{"formula": "amorphous SiO2 film surface with an areal OH density of 4.1/nm²", "case": "reaction O-H* + InMe3 → O-InMe2* + CH4 (InMe3 = trimethylindium) at a full inhibitor layer of (dimethylamino)trimethylsilane (bound by SiMe3(NMe2) + H* → SiC3H9* + C2H7N; 2.8 per nm²), 1.45 nm² slab cell, gas phase at 10 Pa", "xc": "transition-state theory on rev-vdW-DF2//r2SCAN+rVV10", "remark": "not checked against measurements; one patch of a glass that a learned potential made; the slab has a lower form; with estimated vibrations", "Arrhenius activation energy of the reaction from the adsorbed state (250 °C) [eV]": 1.24, "log10 of the rate constant of the reaction from the adsorbed state in s⁻¹ (250 °C)": -2.4, "log10 of the reverse rate constant in s⁻¹ (250 °C)": -3.4, "log10 of the reaction probability per collision (250 °C)": -15.7}